First-principles data

PBEsol ΔSCF on r2SCAN geometries gives the C_O-Li_i complex in monoclinic gallia (charge +1, on the O site with 3 Ga at 1.84 to 1.94 Å, atom: Li with 3 O at 1.75 to 1.87 Å and 4 Ga at 2.42 to 2.56 Å, part of the defect) (remark: such values missed their lab check, which had only other elements) a core-level Li 1s binding-energy shift (relative to Li on Ga's site at charge -2) of 2.17 eV. HSE06 ΔSCF on r2SCAN geometries gives the Li_Ga-F_i complex in hexagonal gallium mononitride (charge -1, atom: Li with 1 F at 1.75 Å, 3 N at 1.95 to 2.03 Å and 3 Ga at 2.66 to 2.72 Å, part of the defect) (remark: such values missed their lab check, which had only other elements) a core-level Li 1s binding-energy shift (relative to Li on Ga's site at charge -2) of 0.89 eV.